SCAN predicts that InCoCuAg (F4̄3m) (at 10 GPa) has a net magnetic moment μ of 0.41 Bohr magnetons per atom.
PBEsol gives Y₃ScO₆ (P3̄m1) (remark: doubtful) a hole effective mass mh* harmonically averaged over directions of 2.323 mₑ.
PBE gives Sn₈Ni₃Au₅ (P3̄m1) a N(E) within ~0.4 eV of EF of 0.409 states/eV per atom.
HSE06@PBE predicts that Y₃Si₆N₁₁ (P4bm) has a theoretical band gap of 4.46 eV.
PBE gives Ti2RuFeO6 (R3) a density ρ of 5.508 g cm⁻³, an average nearest-neighbour interatomic distance of 1.957 Å, an a-axis length of 5.036 Å, a unit cell dimension c of 14.36 Å and an average distance from the Ti site to its 6 nearest neighbors of 2.029 Å.
PBE+D3(BJ) predicts that GeSSe (P3m1) has an incompressibility of 39 GPa.
Tersoff (force field) gives 2H-Si₀.₅Ge₀.₅ (under uniaxial strain of -0.75% in the [11̄00] direction) a frequency of the lowest Γ-point optical mode (negative values denote imaginary frequencies) of 126.4 1/cm.
PET-OMat-S (machine-learned potential) predicts that TiKAsCl₂ (P6̄m2) has an incompressibility of 33 GPa.